At the RPBE level, C at the Σ75 (3 -4 0)/(2 -11 10) 52.2° asymmetric GB in CsCl-type NiAl (lowest arrangement found, 3.25 solute atoms per nm²) (remark: not checked against measurements; the solute changed the boundary's structure) shows an avg. per-solute segregation energy (ref. ground-state site in bulk NiAl, negative = attractive) of -1.65 eV.